DFT results

reconstructed, initially clean β-Si3N4(0001) surface with 18.7 adsorbed H atoms per nm², removal of one surface atom as NH3(g), 1.50 nm² supercell / HSE06//r²SCAN+rVV10 (remark: not checked against measurements; a rebuilt layer, which a real surface needn't reach; an upper bound) / ΔE_rem (minimum over sites found, any ligands supplied by the surface): 1.43 eV